Simulation summary

According to r2SCAN+rVV10, trirutile LiV2F6 has a theoretical density of 3.74 g/cm³, an energy relative to the most stable decomposition products of -23 meV per atom, an E_coh of 5.12 eV per atom and a N(EF) of 0.30 per eV per atom.